Calculated properties

1. rhombohedral PbSnTe2 (lead tin telluride) (R-3m): HSE06 with spin-orbit coupling energy gap E_g from HSE06 with spin-orbit interaction 0.07 eV, signed inversion gap at the HSE06 level (positive if normal, negative if inverted) 0.07 eV
2. hexagonal CsHgSb (cesium mercury antimonide) (P-6m2): HSE06 with spin-orbit coupling energy gap E_g from HSE06 with spin-orbit interaction 0.34 eV
3. rhombohedral Tl2Sn2Po3 (R-3m): HSE06 with spin-orbit coupling energy gap E_g from HSE06 with spin-orbit interaction 0.00 eV, signed inversion gap at the HSE06 level (positive if normal, negative if inverted) -0.38 eV, topological bandgap E_g,topo (HSE06) 0.00 eV
4. trigonal BiTeI (P-3m1): HSE06 with spin-orbit coupling energy gap E_g from HSE06 with spin-orbit interaction 0.00 eV, signed inversion gap at the HSE06 level (positive if normal, negative if inverted) -0.01 eV
5. cubic RaSeO3 (Pm-3m): HSE06 with spin-orbit coupling energy gap E_g from HSE06 with spin-orbit interaction 0.24 eV, signed inversion gap at the HSE06 level (positive if normal, negative if inverted) -2.06 eV, topological bandgap E_g,topo (HSE06) 0.24 eV
6. NaPdAg (F-43m): HSE06 with spin-orbit coupling energy gap E_g from HSE06 with spin-orbit interaction 0.00 eV, signed inversion gap at the HSE06 level (positive if normal, negative if inverted) -0.09 eV, topological bandgap E_g,topo (HSE06) 0.00 eV
7. hexagonal intermetallic NaSrBi (P63/mmc): HSE06 with spin-orbit coupling energy gap E_g from HSE06 with spin-orbit interaction 0.35 eV, signed inversion gap at the HSE06 level (positive if normal, negative if inverted) -0.67 eV, topological bandgap E_g,topo (HSE06) 0.35 eV
8. tetragonal KAuPo (P4/nmm): HSE06 with spin-orbit coupling energy gap E_g from HSE06 with spin-orbit interaction 0.00 eV, signed inversion gap at the HSE06 level (positive if normal, negative if inverted) -0.44 eV, topological bandgap E_g,topo (HSE06) 0.00 eV
9. tetragonal BaMgBiSb (barium magnesium bismuth antimonide) (P4/nmm): HSE06 with spin-orbit coupling energy gap E_g from HSE06 with spin-orbit interaction 0.06 eV
10. BiZnTe (R-3m): HSE06 with spin-orbit coupling energy gap E_g from HSE06 with spin-orbit interaction 0.00 eV, topological bandgap E_g,topo (HSE06) 0.00 eV
11. monoclinic WI4Br2 (C2/m): HSE06 with spin-orbit coupling energy gap E_g from HSE06 with spin-orbit interaction 0.06 eV, signed inversion gap at the HSE06 level (positive if normal, negative if inverted) 0.06 eV, topological bandgap E_g,topo (HSE06) 0.00 eV
12. rhombohedral SrCu4As2 (strontium copper arsenide) (R-3m): HSE06 with spin-orbit coupling energy gap E_g from HSE06 with spin-orbit interaction 0.00 eV, signed inversion gap at the HSE06 level (positive if normal, negative if inverted) 0.19 eV, topological bandgap E_g,topo (HSE06) 0.00 eV